Ag migration by the interstitial mechanism in HfO2 in Pca21 (path: the lowest for long-range travel along one line, charge 0) was studied in HSE06 (remark: a rival form or path lies close; the supercell may bias an open shell's anisotropy; not checked against measurements), where its rate of change of the diffusion barrier with equibiaxial tensile strain in the (001) plane equals -169 meV/% and its strain derivative of the migration barrier for uniaxial stress along [100] (tensile strain positive) equals -47 meV/%.
The etch step *ZnF + HCl(g) → *ZnF-Cl + H (on 1 F) (HCl splitting its H-Cl bond) on fluorinated wurtzite ZnO(0001), with 5.6 bridging F per nm² (initial-state bond distances from one O at the site to Zn: 1.94, 2.01, 2.04 and 2.05 Å, surface cell of 1.08 nm²) was studied in r2SCAN+rVV10 (remark: not checked against measurements; the polar slab has an unscreened field), where its relative energy of the product (separated reactants = 0) equals -1.20 eV.
Within r2SCAN+rVV10, a free-standing (100) film of 4 cation layers cut from monoclinic (P21/c) ZrO2 (bare) (remark: not checked against measurements) is found to have a specific surface energy (mean of both faces) of 1.9 J/m2, an E_rel (reference: bulk monoclinic P21/c) of 838.8 meV per cation and an absolute vacuum-level difference between the two surfaces of 0.02 eV.
the gas-phase dissociative electron attachment e⁻ + SnMe3(CH2Ph) → SnMe3⁻ + CH2Ph was studied in PBE0-D3(BJ)//ωB97X-D3(BJ) (remark: not checked against measurements), where its Eth (thermochemical, 0 K) equals 0.96 eV.